Simulation summary

Within DFT (LDA), orthorhombic carbon dioxide [Pnma, No. 62] (pressurized to 2 GPa) (remark: doubtful: the pseudopotential, basis or grid may have caused an error) is found to have a computed Eg of 7.0 eV. Within hybrid DFT (HSE06), Cd3Zn2Se2Te3 [R3m] (+2.25% shear strain between [1-100] and [0001]) is found to have a computed lowest direct bandgap of 1.210 eV. A nanosheet of Zr3S4Se2 was studied in DFT (r2SCAN), where its conduction band minimum below the vacuum level equals 5.2 eV. Ba3W2O9 [R-3m] was studied in hybrid DFT (HSE06), where its computed Eg equals 4.2 eV.